## Sr2SnO4 (Cmce), (110) surface plane, 10.4-Å-thick slab
HISS results
remark: doubtful: it includes the strain energy of another functional's geometry
surface energy per unit area: 1.4 J/m2

## Pt2AgGa2 (P4/mbm), (100) surface plane, 11.1-Å-thick slab
r2SCAN results
surface energy per unit area: 1.5 J/m2

## WPt4 (I4/m), (110) surface plane, 13.2-Å-thick slab
r²SCAN+D3(BJ)-ATM+SOC results
remark: doubtful: it includes the strain energy of another functional's geometry
surface energy per unit area: 2.7 J/m2

## TaSnSe2 (P-6m2), (11-20) surface plane, 6.8-Å-thick slab
MACE-MPA-0 (machine-learned potential) results
surface energy per unit area: 0.7 J/m2

## ordered In0.25Al0.75P0.75As0.25 (Cm), (010) surface plane, 7.9-Å-thick slab
HSE06 results
surface energy per unit area: 0.8 J/m2

## Pb2CdSnTe4 (R3m), (11-20) surface plane, 11.2-Å-thick slab
PBEsol results
surface energy per unit area: 0.4 J/m2

## RbZnI3 (C2/m), (001) surface plane, 5.8-Å-thick slab
PBEsol results
surface energy per unit area: 0.0 J/m2

## CaNi4Si2 (P42/mnm), (001) surface plane, 9.0-Å-thick slab
MACE-MPA-0 (machine-learned potential) results
surface energy per unit area: 1.7 J/m2

## Ag5Cu2 (C2/m), (100) surface plane, 4.7-Å-thick slab
EAM (force field) results
surface energy per unit area: 1.1 J/m2

## NiCu4 (I4/m), (110) surface, 11.9 Å film
PET-OMat-S (machine-learned potential) results
surface energy per unit area: 1.8 J/m2

## Au2Ag7 (P-62m), (10-10) surface, 6.9 Å film
r²SCAN+SOC results
remark: doubtful: it includes the strain energy of another functional's geometry
surface energy per unit area: 1.0 J/m2

## Nb2Co3Al (P63/mmc), (10-10) surface plane, 12.6-Å-thick slab
r2SCAN results
surface energy per unit area: 2.9 J/m2

## HfGeO4 (I41/amd), (100) surface plane, 10.0-Å-thick slab
r²SCAN+D3(BJ)-ATM results
surface energy per unit area: 1.2 J/m2

## MnCo4Al5 (P4/mmm), (110) surface plane, 6.0-Å-thick slab
r2SCAN results
remark: doubtful
surface energy per unit area: 2.2 J/m2

## L12 VPd3, (111) surface plane, 6.6-Å-thick slab
MEAM (force field) results
surface energy per unit area: 1.8 J/m2

## Hf2TiNi (P4/mmm), (110) surface, 11.0 Å film
SG4 results
remark: doubtful: it includes the strain energy of another functional's geometry
surface energy per unit area: 1.9 J/m2

## 4H-Ag (P63/mmc), (11-20) surface, 8.6 Å film
r2SCAN results
surface energy per unit area: 1.0 J/m2
measured: Ag (Fm-3m): mean surface energy 1.1 J/m² (at the melting point)

## LaPtPdIn (P-6m2), (11-20) surface, 4.6 Å film
HSE06 results
remark: doubtful: it includes the strain energy of another functional's geometry
surface energy per unit area: 1.0 J/m2

## ordered Hf0.5Zr0.5Pd2In (P-6m2), (11-20) surface plane, 11.2-Å-thick slab
r²SCAN+D3(BJ)+SOC results
remark: doubtful: it includes the strain energy of another functional's geometry
surface energy per unit area: 1.9 J/m2

## CuZrP2 (P4/nmm), (100) surface plane, 3.6-Å-thick slab
PET-OMAD-S (machine-learned potential) results
surface energy per unit area: 1.5 J/m2

## Cu2InSeS2 (Cc), (010) surface, 11.6 Å film
PBEsol results
surface energy per unit area: 0.6 J/m2

## Ag4ZnIn2 (C2/m), (100) surface plane, 5.8-Å-thick slab
BEEF-vdW results
surface energy per unit area: 0.6 J/m2

## ordered Hg0.4Zn0.6Te (I-4m2), (100) surface plane, 4.4-Å-thick slab
PBEsol results
surface energy per unit area: 0.2 J/m2

## MgScNi (Cmcm), (001) surface, 3.8 Å film
mBEEF results
remark: doubtful: it includes the strain energy of another functional's geometry
surface energy per unit area: 1.3 J/m2